Simulation summary

rev-vdW-DF2 run on SiH2I on Co/Si-terminated CoSi(100) with 8.5 preadsorbed Cl atoms/nm², simulation cell of 1.17 nm² in the surface plane (remark: the surface itself rearranges; the layer rearranges into a higher form than its reference, and a lower one may exist) finished: shortest Si-Co distance (adsorbate Si, surface Co) = 2.29 Å, d_min(Si_ads-Si_surf) = 2.74 Å, shortest H-Co distance (adsorbate H, surface Co) = 1.58 Å, max. Si-H bond length (adsorbate) = 1.69 Å, d(Si–I) in the adsorbate = 2.50 Å